Simulation summary

| compound | space group | case | method | remark | result |
|---|---|---|---|---|---|
| Y4PdAg2Ga | R-3m, rhombohedral | (10-10) slab, 5.8 Å film | HSE06 hybrid DFT | doubtful: it includes the strain energy of another functional's geometry | surface energy γ 1.16 J/m^2 |
| BaAlSiF | P4/nmm, tetragonal | neutral missing Si atom, 32-atom cell | HSE06 hybrid DFT | - | calculated occupied-unoccupied gap 0.000 eV |
| Pt6Ga8Ge | R-3, rhombohedral | (10-11) slab, 11.8 Å film | GGA-PBEsol | - | work function 4.73 eV |
| RbCrSe2 | R3m, rhombohedral | neutral missing Se atom (site 2 of 2), 28-atom cell, from the pure elements | GGA-PBEsol | - | E_form 3.07 eV |
| V2WSi3Ge3 | C2, monoclinic | - | vdW-DF3-opt1 | doubtful: it includes the strain energy of another functional's geometry | E_f -0.23 eV per atom |
| InAu2SnBi | C2/m, monoclinic | (001) slab, 8.1 Å film | r2SCAN meta-GGA | - | nearest-neighbor distance averaged over all atoms 2.804 Å; separation of the film's two opposite outermost atomic planes 5.742 Å; minimum nearest-neighbour distance 2.757 Å |
| Ca2PtZn3Ga4 | P-4m2, tetragonal | Zr-for-Ca substitution, 1 in 8 | r²SCAN+SOC | - | electronic density of states near the Fermi level (within about 0.4 eV) 0.381 states/eV per atom |
| LaPt3Al2 | P6/mmm, hexagonal | neutral missing La atom, 36-atom cell, from the pure elements | GGA-PBEsol | - | E_form 2.94 eV |
| Hf5C4N | I4/m, tetragonal | - | GGA-PBEsol | - | cell volume per atom 12.1 A^3/atom |
| CeRuSn | C2/m | (001) surface, 19.2 Å film | r2SCAN meta-GGA | - | nearest-neighbor distance averaged over all atoms 2.391 Å; separation of the film's two opposite outermost atomic planes 17.50 Å; minimum nearest-neighbour distance 2.139 Å |
| Nb2In5 | P4/mbm, tetragonal | (100) slab, 15.0 Å film | r2SCAN meta-GGA | - | work function 4.12 eV |
| La2O3-type U2N3 | - | (10-11) slab, 8.3 Å film | GGA-PBEsol | - | work function 2.15 eV |
| Co2Ag5Al | P4mm | - | BEEF-vdW | - | electronic density of states near the Fermi level (within about 0.4 eV) 0.710 states/eV per atom; spin polarization near E_F -36.03 %; maximum site-projected spin moment 1.803 μ_B |
| Zr8GaCo3 | P422, tetragonal | - | r2SCAN meta-GGA | - | bulk modulus B 119 GPa |
| CaAsSe3 | P1, triclinic | C-for-As substitution (site 1 of 2), 1 in 6 | HSE06 hybrid DFT | - | calculated occupied-unoccupied gap 0.783 eV; total spin moment m_s of the cell 1 μ_B; maximum site-projected spin moment 0.260 μ_B |
| VRh6Ga | P4/mmm, tetragonal | Ir-for-Rh substitution (next to 8 Rh and 4 V), 1 in 24 | HSE06 hybrid DFT | - | electronic density of states near the Fermi level (within about 0.4 eV) 0.514 states/eV per atom |